With HSE, we obtain for a Si dangling bond (backed by one Ge, one O and one Si) with added H near the interface of SiO2 on Si0.5Ge0.5(001) strained to Si (0.7 Å from interface 2 on the Si<sub>0.5</sub>Ge<sub>0.5</sub> side) (remark: one site in one model; a lower structure may be missing; this method missed its lab check) a binding energy (positive if bound) relative to interstitial H 8.4 Å into the Si0.5Ge0.5 (Fermi level at the VBM of Si0.5Ge0.5) of 2.27 eV, a binding energy (positive if bound) relative to interstitial H 8.4 Å into the Si0.5Ge0.5 (Fermi level at mid-gap of Si0.5Ge0.5) of 2.48 eV and a binding energy (positive if bound) relative to interstitial H 8.4 Å into the Si0.5Ge0.5 (Fermi level at the CBM of Si0.5Ge0.5) of 2.11 eV.